Crystal, Space group, Case, Theory, Result
TaVS5 (tantalum vanadium sulfide), No. 6, at a pressure of 1 GPa, DFT (PBE), density of states within about 0.2 eV of the Fermi level 0.588 states/eV per atom; spin polarisation near the Fermi level 22.16 %
HgZnSeTe, P3m1, -, SevenNet-l3i5 (machine-learned potential), elastic constant C44 12.50 GPa; Poisson's ratio (Hill average) 0.351; longitudinal speed of sound in a polycrystal 2.912 km/s; transverse speed of sound in a polycrystal 1.397 km/s; elastic Debye temperature 150.1 K
YSbO4, No. 141, -, DFT-LDA, electron effective mass 0.39 electron masses
ZrMoTe4 (zirconium molybdenum telluride), No. 10, -, rev-vdW-DF2, formation energy -0.45 eV per atom